Calculations on HfTa2C3 in C2/m with PET-OMat-S (machine-learned potential) yield a formation energy of -0.80 eV/atom.